[PBEsol on HSE06 geometries] diamond cubic Si (Fd-3m, #227), (O_i + S_Si) complex, charge +1, spin 1/2, about C1 symmetry, nucleus: Si with 3 Si at 2.31 to 2.32 Å, with the most spin (remark: the isotropic part lacks core polarization): isotropic ²⁹Si hyperfine coupling a = -103 MHz, axial ²⁹Si hyperfine coupling b (A∥ = a + 2b) = -36.3 MHz